Calculated properties

According to SevenNet-l3i5 (machine-learned potential), MgAu<sub>2</sub>SnTe<sub>4</sub> in I-4, tetragonal has an elastic constant C44 of 14.76 GPa, a Poisson's ratio (Hill average) of 0.388, a longitudinal speed of sound in a polycrystal of 2.995 km/s, a transverse speed of sound in a polycrystal of 1.283 km/s and an elastic Debye temperature of 133.6 K.
At the DD-PBE0 level, Pb<sub>2</sub>CdSnSe<sub>4</sub> in R3m, rhombohedral (+1.6% axial strain in the [0001] direction) shows a computed band gap of 0.56 eV.
According to GFN1-xTB (tight binding), WMoS<sub>2</sub>Se<sub>2</sub> in P-6m2, hexagonal (remark: doubtful: it relaxed to a cell whose proportions differ from the given one's by over 8%) has a bulk modulus of 54 GPa.
At the r2SCAN level, CaRuNiGa<sub>2</sub> in I-4m2, tetragonal shows a lattice constant a of 4.170 Å, a lattice constant c of 10.04 Å, a density of 6.453 g/cm³ and a mean distance to the nearest neighbour of 2.566 Å.
According to PBEsol, Ba2PI in R-3m has a volume of 39.1 Å³/atom.
At the PET-OMat-S (machine-learned potential) level, VRh in P2/m, monoclinic (+2% biaxial strain parallel to (001), zero out-of-plane strain) shows a lowest optical phonon at the zone centre (negative if imaginary) of 100.5 cm⁻¹.
At the HSE06 level, RbNa<sub>4</sub>AuP<sub>2</sub> in R-3m, rhombohedral (remark: without LO-TO splitting) shows a top optical phonon of 311 cm-1.
At the PBEsol level, GaBN<sub>2</sub> in Cm, monoclinic shows a computed band gap of 3.42 eV.
At the SOGGA level, Ba<sub>4</sub>Si<sub>3</sub>O<sub>10</sub> in I4/mmm, tetragonal shows a mean electron mass of 0.44 m_e.
At the MS2 level, La<sub>4</sub>O<sub>4</sub>BrClI<sub>2</sub> in I4mm, tetragonal (remark: doubtful: it includes the strain energy of another functional's geometry) shows an energy of mixing from La2O2ClI and La2O2BrI in the P4mm structure of 2.961 meV/atom.
According to PET-OMat-S+D3(BJ) (machine-learned potential), RbNaZnS2 in C2/c (+5.4% shear strain between [010] and [100]) has an energy relative to the unstrained cell of 3.321 meV/atom and a shear stress of 0.786 GPa.
At the PBEsol level, Ta<sub>3</sub>ZrN<sub>4</sub> in P-6m2, hexagonal (at the lattice parameters of Ta<sub>3</sub>NbN<sub>4</sub>) shows a phonon-limited resistivity at 300 K of 22.0 μΩ cm.
At the PBEsol level, L12 TiPt3 in Pm-3m (at 4 GPa) (remark: without LO-TO splitting) shows a top optical phonon of 187 cm-1.
At the optB88-vdW level, Ag<sub>2</sub>O (silver oxide) in Fm-3m, cubic shows a lowest optical phonon at the zone centre (negative if imaginary) of -136.7 cm⁻¹.
According to PBEsol, In<sub>3</sub>Ga<sub>3</sub>Al<sub>2</sub>N<sub>8</sub> in R3m, rhombohedral has a computed band gap of 0.39 eV.
At the PBE0 level, In<sub>3</sub>GaAlP<sub>5</sub> in Cm, monoclinic shows a volume of 23.4 Å³/atom.
According to r2SCAN, BaCoO<sub>2</sub> in Cmcm, orthorhombic has a net moment of 0.25 μB/atom.
According to rVV10, CsTaOI<sub>3</sub>Br in P1, triclinic (remark: without LO-TO splitting) has a top optical phonon of 472 cm-1.
At the LDA level, MgCN<sub>2</sub> (magnesium cyanamide) in Pnma, orthorhombic shows a computed smallest direct gap of 4.254 eV.
At the PBEsol level, Lu2CN2O2 in P63/mmc shows a shear modulus (Hill average) of 30.45 GPa, a Young's modulus (Hill average) of 85.13 GPa, an elastic constant C11 of 199.9 GPa, an elastic constant C12 of 100.8 GPa and an elastic constant C13 of 96.74 GPa.
At the r2SCAN level, NaYBi2O6 in R3 (on the lattice of NaScBi2O6) shows a lowest optical phonon at the zone centre (negative if imaginary) of 123.0 cm⁻¹, a mean electronic relative permittivity of 5.843 and a long-wavelength refractive index (mean over directions) of 2.417.
At the MS2 level, Mg<sub>2</sub>Ge<sub>2</sub>PAs<sub>3</sub> in C2, monoclinic shows a computed band gap of 1.53 eV.
At the r2SCAN level, Li<sub>2</sub>CaI<sub>4</sub> in C2/m, monoclinic shows a density of 3.605 g/cm³, a mean distance to the nearest neighbour of 2.806 Å, a lattice constant a of 14.85 Å, a lattice constant b of 4.608 Å, a lattice constant c of 7.771 Å and a β of the conventional cell of 103.3 °.
At the r2SCAN+D3(BJ) level, CaMgPCl in R-3m, rhombohedral shows a mean electron mass of 0.45 m_e.